| Formula | Space group | Case | Theory | Result | measured |
|---|---|---|---|---|---|
| Ba5Zn4Ga | P4/mmm | (110) surface, 11.3 Å film | HSE12s | E_vac − E_F 2.47 eV | - |
| delafossite silver indium oxide | R-3m, rhombohedral | Fe at the In position (Fe(In)), 25% Fe doping | PBEsol0 | calculated largest gap near E_F 2.461 eV; calculated energy separation between the highest filled and lowest empty states 2.461 eV; net magnetic moment of the simulation cell (spin only) 5 Bohr magnetons; largest on-site spin moment 4.237 Bohr magnetons | undoped AgInO2 (α, delafossite, R-3m): band gap = 1.92 eV |